Computed values

We ran r²SCAN+rVV10 on a Cl atom (bonded to Sn; one of 2 alike) of intact adsorbed SnCl4 on bare α-Al2O3(0001) (coverage 0.73 per nm²) (remark: partly dissociated, with a bond stretched by over 18%; at best metastable, as a reacted form is lower) and found that its bond length Cl-Sn is 2.38 Å and its height above the adsorbate-free surface's top heavy atom is 2.7 Å.